| formula | case | theory | remark | result |
|---|---|---|---|---|
| GeS$_{2}$ in the amorphous state | reaction S-S + HBr → S-Br + H-S of one molecule with one S-S bond, at one 2.06 Å bond picked for a low transition state, with the attacked S bonded to 1 S and 1 Ge, and the leaving S to 2 S at an angle of 107° to the bond | r2SCAN on r2SCAN+rVV10 geometries | not checked against measurements; a learned potential made the glass | relative energy ΔE of the reactant complex (free gas + empty glass = 0) -0.05 eV |
| SiH$_{2}$Cl adsorbate on a tetragonal MoSi$_{2}$(112) slab with Si termination and a pre-existing Br adlayer of 6.5 atoms nm⁻² | simulation cell of 1.24 nm² in the surface plane | optB88-vdW//rev-vdW-DF2 | the same calculation in rev-vdW-DF2 missed its lab check on clean surfaces; the surface itself rearranges; the layer rearranges into a higher form than its reference, and a lower one may exist; an adsorbed state may be short-lived; the layer has a lower arrangement that the search missed | E$_{ads}$ − E$_{ads}$(clean surface), positive if weaker 0.80 eV |